Simulation summary

Q: What does optB88-vdW on rev-vdW-DF2 geometries give for an ordered monolayer of the phosphonic acid C12H11O3P (R-PO(OH)2 → RPO3H* + ½ H2, R = biphenyl-4-yl) on bare Ni(111) surface (3.85 molecules/nm², 2 per cell) (remark: not checked against measurements; uncertain by about 0.2 μB)?
A: The adsorption-induced change in the spin magnetic moment of the ferromagnetic slab is 0.2 μB per molecule.